Simulation summary

Compound & System & Theory & Remark & Result \\
\hline
amorphous In-Ga mixed oxide with a molar In-to-Ga ratio of 3:1 & O atom (neighbours Ga at 1.81 Å (which has 4 O), In at 2.12 Å (5 O), In at 2.16 Å (5 O); 3.39 Å from the defect) at an O vacancy (charge 0; the missing O was bonded to 4 In; nearest metals In at 1.9 Å, In at 2.1 Å, In at 2.3 Å, In at 3.0 Å and Ga at 3.2 Å) & HSE06 on r²SCAN geometries & such values missed their lab check; a learned potential made the glass; it may ionize in a larger cell & nuclear quadrupole coupling constant C_Q of ¹⁷O 5.57 MHz; η$_Q$ 0.22 \\
clean Ru(0001) surface with adsorbed methanol & adsorbed without dissociation, 0.99/nm² & r²SCAN+rVV10 & - & shortest interfacial O-Ru bond, adsorbate O to substrate Ru 2.23 Å; largest-magnitude change in C-O bond length on adsorption (signed) 0.022 Å; largest-magnitude change in O-H bond length on adsorption (signed) 0.008 Å; largest-magnitude change in C-H bond length on adsorption (signed) -0.006 Å \\
β-Si$_3$N$_4$(0001) covered with NH$_2$ (6.0 nm⁻²) and NH (6.0 nm⁻²) & band of the antisymmetric Si-N stretch of NH bonded to two Si (mixed with the bend of NH bonded to two Si; one mode per cell) at the reacting site after the step N-H* + Hf(NMe2)4 → N-Hf(NMe2)3* + HNMe2, 1.5 nm² surface cell & r²SCAN+rVV10 & the product may have lower forms & average length of the bonds undergoing the stretching vibration 1.708 Å; Cartesian harmonic force constant k coupling the two atoms along their bond 20.6 eV/Å²; proportion of the band due to the named motion 40 % \\
clean Ga-adatom GaN(000$\bar{1}$)-(2×2) surface & neutral Al atom on Ga's site, 1.05 nm² supercell & r²SCAN+rVV10 & - & mean length of the Al atom's bonds to the host (in an adatom's place) 1.85 Å; average aluminum–host bond length (aluminum in the second atomic layer) 1.88 Å; mean length of the Al atom's bonds to the host (in the fourth atomic layer) 1.89 Å; average bond length between an Al atom in the sixth atomic layer and its host neighbors 1.89 Å \\
gaseous Sn(C9H18NO)(hmds) (C9H18NO has SMILES CC(C)(C)N=C([O-])C(C)(C)C) & from the crystal with space group P21/c, 4 formula units per primitive cell & rev-vdW-DF2 & - & magnitude of the molecular dipole 3.45 D; mean r(Sn–O) 2.204 Å; mean r(Sn–N) 2.216 Å \\
(2×1)-reconstructed Si(100) carrying one H on every dimer atom & etch step (*Si)SiF3 + H2O2(g) → *Si(OH) + SiF3(OH)(g) (H2O2 breaking the last Si-Si back bond; once the site has reacted with 2 HF), 1.18 nm² supercell & HSE06-D3(BJ)//r²SCAN+rVV10 & not checked against measurements & adsorption energy of the reactant in the initial state, negative when bound -0.30 eV; ΔE$_{rxn}$ (separated reactants → separated products) -4.97 eV \\
HBr_ads + O_ads -> OH_ads + Br_ads on Mo$_5$Si$_3$(110) (Si-terminated) & - & harmonic transition-state theory on RPBE//rev-vdW-DF2 & - & base-10 logarithm of the per-site forward rate constant in s⁻¹ at 200 °C and unit coverages 11.2; base-10 logarithm of the per-site forward rate constant in s⁻¹ at 300 °C and unit coverages 11.4; base-10 logarithm of the per-site forward rate constant in s⁻¹ at 400 °C and unit coverages 11.5; base-10 logarithm of the per-site reverse rate constant in s⁻¹ at 300 °C and unit coverages 2.7 \\
H_i near the Al$_2$O$_3$/Al$_{0.25}$Ga$_{0.75}$N(0001) interface & 2.4 Å into amorphous Al$_2$O$_3$ from interface 1, Ga face (0001) of Al$_{0.25}$Ga$_{0.75}$N against Al$_2$O$_3$, bonded to 1 O at charge +1 and to 3 Al at charge -1 & HSE & one site in one model & net spin magnetic moment in charge state -1 0.00 μ_B; shortest interatomic distance from the H atom to a bonded neighbour, Al, charge state -1 1.7 Å; q$_{IAO}$(H), charge state -1 -0.26 e \\